Ba3RhO6 [C2/m] / r2SCAN with spin–orbit coupling / orbital moments (spins along [0.25 1 −0.41], Rh): 0.009 μB / orbital moments (spins along [−0.79 1 0.14], Rh): 0.009 μB
tetragonal PdFeTi₂ [#123] / r2SCAN with spin–orbit coupling / orbital moments (spins along c, Fe): 0.030 μB / orbital moments (spins along a, Fe): 0.031 μB
hexagonal GaMnTi [#194] / r2SCAN with spin–orbit coupling / orbital moments (spins along c, Ti): -0.018 μB / orbital moments (spins along c, Mn): 0.011 μB / orbital moments (spins along a, Ti): -0.021 μB / orbital moments (spins along a, Mn): 0.009 μB
monoclinic MnTl₂Br₄ [#11] / r2SCAN with spin–orbit coupling / orbital moments (spins along b, Mn): 0.017 μB / orbital moments (spins along [1 0 0.52], Mn): 0.014 μB